LAK on r2SCAN geometries predicts that an O atom (bonded to 2 In and 1 Ga; to 2 In, 1 Ga and 1 Zn without the defect; 2.38 Å from the defect) at an O vacancy holding one H (charge +1; as H on metal; the missing O was bonded to 3 In and 1 Zn; nearest metals Zn at 1.8 Å, In at 2.1 Å, In at 2.4 Å, In at 2.5 Å and Ga at 3.6 Å) in amorphous InGaZnO4 (remark: such values missed their lab check; a learned potential made the glass) has an electric quadrupole coupling constant C_Q of the O-17 nucleus of 4.01 MHz.
r²SCAN gives an O atom (bonded to 1 In, 1 Ga and 2 Zn; 3.07 Å from the defect) at an O vacancy (charge 0; the missing O was bonded to 1 In and 2 Ga; nearest metals Ga at 1.5 Å, Ga at 1.6 Å, In at 2.3 Å, Zn at 3.1 Å and Ga at 3.4 Å) in amorphous mixed oxide of indium, gallium and zinc in the atomic proportions 1:1:2 (remark: such values missed their lab check; a learned potential made the glass) an electric quadrupole coupling constant C_Q of the O-17 nucleus of -2.06 MHz and a η (EFG) of 0.89.
r²SCAN gives an O atom (bonded to 3 Ga at 1.83 to 1.90 Å) (the higher in coupling of 2 such) in Ga2O3 with an amorphous structure (defect-free, quenched sample 4) (remark: such values missed their lab check; a learned potential made the glass) an electric quadrupole coupling constant C_Q of the O-17 nucleus of 5.25 MHz and a η (EFG) of 0.26.
HSE06 on r2SCAN geometries predicts that an O atom (bonded to 2 In, 1 Ga and 1 Zn; 3.04 Å from the defect) at an O vacancy holding one H (charge +1; as H on metal; the missing O was bonded to 3 In; nearest metals In at 2.0 Å, In at 2.5 Å, Zn at 2.8 Å, In at 2.9 Å and In at 3.3 Å) in amorphous mixed oxide of indium, gallium and zinc in the atomic proportions 4:2:3 (remark: such values missed their lab check; a learned potential made the glass) has an electric quadrupole coupling constant C_Q of the O-17 nucleus of 2.87 MHz.